Simulation summary

- Ta2GaSi (R3m, No. 160): PET-OMAD-S (machine-learned potential) (remark: doubtful: it relaxed to a cell whose proportions differ from the given one's by over 8%) bulk modulus K 155 GPa
- MgFePt2 (P4/mmm): HSE06 computed band gap 0.00 eV
- Li2ReBr4Cl2 (P-1, No. 2): HSE06 (remark: not the ground state; doubtful: it includes the strain energy of another functional's geometry) E_mix (ref. Li2ReCl6 and Li2ReBr6, both R-3) 1.592 meV atom⁻¹
- W5Ru3 (Pm, No. 6): LDA computed band gap 0.00 eV
- L12 TiPd3, +3% [111] uniaxial strain, lateral dimensions fixed: r2SCAN (remark: without LO-TO splitting) ω_max(Γ) 214 cm-1
- LuCo (P21/m, No. 11): MS-B86bl average DOS within approximately ±0.4 eV of the Fermi level 1.057 states/eV per atom
- NbAgCoNi3 (R3m, No. 160): BEEF-vdW E_form -0.07 eV per atom
- Ca3Ag2Zn2P4 (P-3m1): r2SCAN volume 20.2 Å^3/atom
- NaLiMgTe2 (I-4m2): GW (G0W0@HSE06) computed band gap 3.21 eV
- MgBe4S2Se3 (Imm2), on the lattice of CdBe4S2Se3: PBE0-1/3 computed direct gap Eg,dir 4.848 eV
- ZrS2 (P21/m, No. 11): PBEsol Debye temperature from elastic constants 371.3 K
- SrCaCd2 (Fm-3m, No. 225): LDA average DOS within approximately ±0.2 eV of the Fermi level 0.665 states/eV per atom, Fermi velocity averaged over the Fermi surface 5.653 10⁵ m/s
- ZrHfN2 (R-3m, No. 166): SCAN+rVV10 average DOS within approximately ±0.2 eV of the Fermi level 0.301 states/eV per atom, Fermi velocity averaged over the Fermi surface 8.555 10⁵ m/s
- La6LuScO2 (Fm-3m, No. 225), under biaxial strain of -0.5% in the (001) plane: WC average DOS within approximately ±0.2 eV of the Fermi level 0.896 states/eV per atom
- NbW2RuN4 (P3m1, No. 156): PBEsol resistivity ρ at 300 K 50.4 μΩ·cm
- SiBr4 (I-42m, No. 121), 4 GPa: HSE06+D3 length of lattice vector a 5.194 angstrom, cell parameter along the c axis 10.04 angstrom, density ρ 4.263 g/cm^3, ⟨dNN⟩ 2.173 angstrom, minimum distance from Br to its nearest neighbors 2.173 angstrom, distance from bromine to the furthest atom in its first coordination sphere 2.173 angstrom; vs measured: SiBr4 (phase not stated) at ambient pressure: density = 3.292 g/cm³ (202 K)
- RaMg2SeS2 (Immm, No. 71): PET-MAD-S 1.6 (machine-learned potential) (remark: without LO-TO splitting) ω_max(Γ) 313 cm-1
- Ga2TaBiO8 (Cmmm, No. 65): HSE06 computed band gap 1.76 eV
- Nb6C2ON3 (Cm, No. 8), +2.4% biaxial (001) strain at constant perpendicular cell length: r2SCAN+SOC computed band gap 0.00 eV
- W2Mo3N5 (P-6m2, No. 187): optB88-vdW computed band gap 0.00 eV
- Ir5Ni (P4/mmm, No. 123), under biaxial strain of +2% in the (110) plane: BEEF-vdW volume 14.4 Å^3/atom
- Cu3TaS3Se (R3m), on the lattice of Cu3VS3Se: revPBE0 computed direct gap Eg,dir 4.001 eV
- MnWO4 (P-1, No. 2): r2SCAN (remark: not the ground state) computed band gap 1.43 eV
- TiVNb2O8 (Immm, No. 71): r2SCAN average DOS within approximately ±0.4 eV of the Fermi level 0.347 states/eV per atom, spin polarisation in the vicinity of the Fermi level 61.23 %, maximum phonon frequency at Γ (simulation cell) 716.5 cm-1, largest local spin magnetic moment μ_spin 1.791 Bohr magnetons
- InGa2Sb3 (Imm2): PBEsol computed band gap 0.00 eV
- TiPdZn2 (Pmmn, No. 59): PBEsol lowest zone-center optical phonon frequency (negative if imaginary) 78.13 cm-1, λep 0.259, electronic mean free path ℓ at 300 K 5.861 nm
- Nb2Ag (I4/mmm, No. 139): AM05 (remark: without LO-TO splitting) ω_max(Γ) 220 cm-1
- InAl4PSb4 (R3m, No. 160), lattice fixed to that of GaAl4PSb4: HSE06 computed direct gap Eg,dir 0.376 eV
- Ti2TaSb (P4/mmm, No. 123): r2SCAN volume 18.0 Å^3/atom
- AlS (P63/mmc, No. 194): r2SCAN+D3(BJ) volume 21.7 Å^3/atom
- Rh3Ir (Pm-3m, No. 221), +3% [001] uniaxial strain, lateral dimensions fixed: PBEsol lowest zone-center optical phonon frequency (negative if imaginary) 141.1 cm-1
- AlBAs2 (Pmn21): HSE06 computed band gap 1.04 eV